a RhCo4Ni2(11-20) slab (R3m) (5.1 Å thick) was studied in DFT (PBE), where its density of states within about 0.2 eV of the Fermi level equals 1.263 states/eV per atom, its spin polarisation near the Fermi level equals -68.62 % and its largest spin moment on one atom equals 2.004 μB.

Within PBE+D3(BJ), a nanosheet of WSSe (P-3m1) (4-layer) is found to have a cleavage energy of 0.6 J/m2.

The (110) surface of L10 NiFe (P4/mmm) (3.6 Å film) was studied in DFT (PBE), where its work function equals 4.6 eV.

Within AM05, a neutral Si-on-Sn antisite defect (Si_Sn) in SnSi7 (Amm2) (32-atom supercell, Sn-rich conditions) (remark: doubtful: it includes the strain energy of another functional's geometry) is found to have a defect formation energy of -0.7 eV.

Within r2SCAN+rVV10, Zn3SiSe (P3m1) is found to have a density of states within about 0.2 eV of the Fermi level of 0.149 states/eV per atom.

A neutral Sb vacancy (site 5 of 5) in BiSb5Te9 (P1) (30-atom cell, from the pure elements) was studied in r2SCAN+D3(BJ), where its defect formation energy equals 1.7 eV.

MoGeSi (I4mm) was studied in DFT (PBE), where its lattice constant a equals 3.276 Å, its lattice constant c equals 8.079 Å, its density equals 7.535 g/cm³, its mean distance to the nearest neighbour equals 2.635 Å and its shortest distance between two atoms equals 2.632 Å.

GaSc3O6 (R3) was studied in SevenNet-l3i5 (machine-learned potential), where its volume equals 11 Å³/atom.

A sheet of HfSn2S4Se2 was studied in vdW-DF-cx (remark: doubtful), where its ionization energy equals 6.5 eV.

Within SevenNet-l3i5+D3(BJ) (machine-learned potential), a neutral S-on-W antisite defect (S_W) (site 2 of 3) in W3MoS4Te4 (P3m1) (36-atom simulation cell, with respect to the elemental phases) is found to have a defect formation energy of 2.4 eV.

Ga4SbAs3 (P-43m) was studied in DFT (LDA) (remark: doubtful: it includes the strain energy of another functional's geometry), where its energy of mixing from GaSb and GaAs in the F-43m structure equals 23.01 meV/atom.

When bulk CdGeAs2 (I-42d) is measured, the band gap is 0.53 eV. The (110) surface of chalcopyrite CdGeAs2 (I-42d) (12.6 Å film) was studied in HSEsol, where its calculated band gap equals 1.2 eV.